| compound | symmetry | method | remark | formation energy referenced to the P2/m phases of PtSSe and PtTeSe [meV atom⁻¹] |
|---|---|---|---|---|
| monoclinic ordered PtTe0.5S0.5Se | C2/m, #12 | DFT (r2SCAN) | doubtful: it includes the strain energy of another functional's geometry | 18.22 |